DFT results

| compound | space group | system | functional | remark | result |
|---|---|---|---|---|---|
| LaYAuZn | P4mm | - | DFT (PBEsol) | - | Debye temperature from elastic constants 211.7 K |
| MgSnO2 | I4mm, tetragonal | -0.5% biaxial strain parallel to (100) | rVV10 | - | V/N 17.5 A^3/atom |
| SrAg2PbS4 | I-42m | - | DFT-LDA | without LO-TO splitting | highest optical phonon frequency at Γ 339 cm-1 |
| Ag3Ga | Pm-3m | -0.8% biaxial strain in the (111) plane | PET-OMat-S (machine-learned potential) | - | V/N 17.4 A^3/atom |
| Ti3CuAl2 | P4/mmm, tetragonal | - | DFT (PBEsol) | - | B_0 127 GPa |
| Na2Rh | Fm-3m, cubic | under 4 GPa pressure | r2SCAN meta-GGA | doubtful; without LO-TO splitting | highest optical phonon frequency at Γ 202 cm-1 |
| NaLiSrSiO4 | I-4, tetragonal | -3% biaxial strain parallel to (001) | GW (G0W0@PBE) | - | theoretical band gap 7.14 eV |
| Cd3SnTe4 | I-42m | - | r2SCAN meta-GGA | - | orientationally averaged effective hole mass (harmonic average) 0.630 m_0 |
| BaScCu2Ge2 | P-3m1, trigonal | - | r2SCAN meta-GGA | - | 300 K lattice-scattering resistivity in the basal plane 25.40 μΩ-cm; ρ_c (phonon-limited, 300 K) 59.66 μΩ-cm; dimensionless electron–phonon coupling λ_el-ph 0.292; electronic mean free path ℓ at 300 K 10.07 nm |
| RbInO2 | R3m, rhombohedral | - | HSEsol | doubtful | orientationally averaged effective hole mass (harmonic average) 1.643 m_0 |
| Sc2Se3 | C2/m, monoclinic | - | PET-OMat-S (machine-learned potential) | - | heat of formation -1.70 eV per atom |
| chalcopyrite MgSiP2 | I-42d, tetragonal | - | DFT (PBEsol) | without LO-TO splitting | highest optical phonon frequency at Γ 480 cm-1 |
| AgCNTe | Cm | - | DFT (PBEsol) | doubtful: it relaxed to a cell whose proportions differ from the given one's by over 8% | V/N 28.2 A^3/atom |
| Co4Pt | Immm | on the lattice of Co4Ni | DFT (PBEsol) | - | magnetic moment per atom 1.32 μ_B/atom |
| ZnN6 | P2_1/c, monoclinic | -1.5% uniaxial strain parallel to [010] | PET-OMAD-S+D3(BJ) (machine-learned potential) | - | V/N 13.3 A^3/atom |
| AgTlSnF6 | P312, trigonal | - | DFT (PBEsol) | - | V/N 19.2 A^3/atom |
| Cs2HfF6 | P-3m1, trigonal | - | LDA+SOC | doubtful: it includes the strain energy of another functional's geometry | heat of formation -3.68 eV per atom |
| HgAlInSe4 | I-4, tetragonal | - | DFT (PBEsol) | - | B_0 32 GPa |
| Pb5SSe3Te | I4mm | - | PET-OMat-S (machine-learned potential) | - | lowest optical-branch frequency at the BZ center (negative for an imaginary mode) -52.10 cm-1 |
| MoRu2Si | P4/mmm | - | rev-vdW-DF2 | - | theoretical band gap 0.00 eV |
| MoPtCu | P-6m2, hexagonal | - | DFT (PBEsol) | - | elastic stiffness coefficient c13 116.4 GPa; elastic stiffness coefficient c33 572.9 GPa; elastic stiffness coefficient c44 75.13 GPa; unscreened plasma energy averaged over polarisation directions 5.073 eV; basal-plane Drude plasma energy ħω_p 3.843 eV; free-carrier plasma energy in the c direction 6.903 eV |
| LaRh2AsP | I4mm, tetragonal | - | SevenNet-0 (machine-learned potential) | doubtful: it relaxed to a cell whose proportions differ from the given one's by over 8% | elastic stiffness coefficient c44 15.86 GPa; Poisson's ratio (Voigt–Reuss–Hill average) 0.411; polycrystalline longitudinal sound velocity 4.021 km/s; S-wave velocity of the polycrystalline material 1.562 km/s; Debye temperature from elastic constants 200.1 K |
| MgCd2ZnS4 | Pm, monoclinic | - | r2SCAN meta-GGA | - | orientationally averaged effective hole mass (harmonic average) 0.540 m_0 |
| KAgPtF6 | P312, trigonal | lattice fixed to that of RbAgPtF6 | DD-PBE0 | - | theoretical band gap 7.24 eV |